M-phase (P21/c) HfO2 (001) film with 6 layers of metal ions and vacuum on both sides, 2×1 cell, bare, doped with 2 N for O and 1 O vacancy per 53 Å² cell, dopants in the outermost cation layer by one-shot HSE06 on r2SCAN+rVV10 orbitals and geometries (remark: not checked against measurements; the k-mesh can miss a band edge) => ionisation energy (face near the dopants) 7.58 eV, ionisation energy (far face) 7.66 eV, electron affinity (face near the dopants) 2.69 eV, electron affinity (far face) 2.77 eV, calculated band gap (counting any surface states) 4.89 eV
slab model of the orthorhombic Pca21 Hf0.5Zr0.5O2 (100) surface (free-standing, 8 cation layers), c-axis polarization, plane-by-plane Hf/Zr alternation, top and bottom each with 2 × (2 F in place of one O) per 26 Å² cell by one-shot HSE06 on r2SCAN+rVV10 orbitals and geometries (remark: not checked against measurements; the k-mesh can miss a band edge) => ionisation energy (polarization's positive face) 10.12 eV, ionisation energy (polarization's negative face) 10.31 eV, electron affinity (polarization's positive face) 4.45 eV, electron affinity (polarization's negative face) 4.64 eV, calculated band gap (counting any surface states) 5.67 eV
slab model of the orthorhombic Pca21 ZrO2 (111) surface (free-standing, 4 cation layers), polar axis: c, adsorbates: none by r2SCAN+rVV10 (remark: the same calculation in HSE06 missed its lab check; the k-mesh can miss a band edge) => ionisation energy (from the bulk band edge, polarization's positive face) 6.89 eV, ionisation energy (from the bulk band edge, polarization's negative face) 7.96 eV